First-principles data

With r2SCAN+rVV10, we obtain for antipolar orthorhombic (Pbca) ZrO2 with Ti on 6.25% of the cation sites (clamped to the polar phase's (001) plane at -2% biaxial strain, in its own lowest orientation, one quasi-random Zr30Ti2O64 cell) (remark: not checked against measurements) a relative energy (polar Pca2_1 film = 0) of -34.9 meV per formula unit. With r²SCAN, we obtain for Ti-doped monoclinic HfO2 (P21/c) with 6.25% of cation sites substituted (+2% biaxial strain relative to the polar phase's (111) plane, lowest-energy orientation for this phase, one Hf30Ti2O64 SQS cell) (remark: not checked against measurements) a relative energy (polar Pca2_1 film = 0) of -16.9 meV per formula unit. Calculations on ZrO2:Ca (3.12 cat%) in the monoclinic P21/c phase with compensating V_O on 1.56% of sites (-2% biaxial strain relative to the polar phase's (001) plane, lowest-energy orientation for this phase, one Zr31CaO63 SQS cell) with r2SCAN+rVV10 (remark: not checked against measurements) yield a relative energy (polar Pca2_1 film = 0) of -17.9 meV per formula unit. With GGA-PBEsol, we obtain for antipolar orthorhombic (Pbca) Hf0.5Zr0.5O2 (clamped to the polar phase's (001) plane at 0% biaxial strain, in its own lowest orientation, one quasi-random Hf16Zr16O64 cell) (remark: not checked against measurements) a relative energy (polar Pca2_1 film = 0) of -13.2 meV per formula unit. Calculations on antipolar orthorhombic (Pbca) Hf0.5Zr0.5O2 with Ca on 3.12% of the cation sites and compensating vacancies on 1.56% of the O sites (clamped to the polar phase's (111) plane at -1% biaxial strain, in its own lowest orientation, one quasi-random Zr16Hf15CaO63 cell) with LDA (remark: not checked against measurements) yield a relative energy (polar Pca2_1 film = 0) of -16.5 meV per formula unit. Calculations on HfO2 in the orthorhombic Pbcn structure with 6.25% Ce substitution on the cation sublattice (+2% biaxial strain relative to the polar phase's (001) plane, lowest-energy orientation for this phase, one Hf30Ce2O64 SQS cell) with r2SCAN+rVV10 (remark: not checked against measurements) yield a relative energy (polar Pca2_1 film = 0) of 119.1 meV per formula unit. Calculations on tetragonal (P42/nmc) Hf0.5Zr0.5O2:Sc with Sc at a cation-site fraction of 6.25% and compensating V_O at an O-site fraction of 1.56% (+1% biaxial strain relative to the polar phase's (111) plane, lowest-energy orientation for this phase, one Hf15Zr15Sc2O63 SQS cell) with r²SCAN (remark: the same calculation in r2SCAN+rVV10 missed its lab check) yield a relative energy (polar Pca2_1 film = 0) of 34.3 meV per formula unit. Calculations on HfO2:Ca (3.12 cat%) in the monoclinic P21/c phase with compensating V_O on 1.56% of sites (-2% biaxial strain relative to the polar phase's (111) plane, lowest-energy orientation for this phase, one Hf31CaO63 SQS cell) with r2SCAN+rVV10 (remark: not checked against measurements; the monoclinic phase is strongly distorted) yield a relative energy (polar Pca2_1 film = 0) of 18.4 meV per formula unit. With LDA, we obtain for tetragonal ZrO2 (P42/nmc) (εxx = εyy = +2% referred to the polar phase's (111) plane, this phase's own lowest-energy orientation) (remark: the same calculation in r2SCAN+rVV10 missed its lab check) a relative energy (polar Pca2_1 film = 0) of 10.3 meV per formula unit. Calculations on ZrO2 (polar orthorhombic, No. 29) doped with Y and Ta on 6.25% and 6.25% of the cation sites respectively (0% biaxial strain relative to the polar phase's (001) plane, lowest-energy orientation for this phase, one Zr28Y2Ta2O64 SQS cell) with GGA-PBEsol (remark: not checked against measurements) yield a relative energy (polar Pca2_1 film = 0) of 0.0 meV per formula unit. Calculations on HfO2:Mg (3.12 cat%) in the monoclinic P21/c phase with compensating V_O on 1.56% of sites (-3% biaxial strain relative to the polar phase's (001) plane, lowest-energy orientation for this phase, one Hf31MgO63 SQS cell) with r²SCAN (remark: not checked against measurements) yield a relative energy (polar Pca2_1 film = 0) of -50.6 meV per formula unit. With HSE06 on r2SCAN+rVV10 geometries, we obtain for antipolar orthorhombic (Pbca) Hf0.5Zr0.5O2 with Gd on 6.25% of the cation sites and compensating vacancies on 1.56% of the O sites (clamped to the polar phase's (111) plane at -2% biaxial strain, in its own lowest orientation, one quasi-random Hf15Zr15Gd2O63 cell) (remark: not checked against measurements) a relative energy (polar Pca2_1 film = 0) of -5.1 meV per formula unit.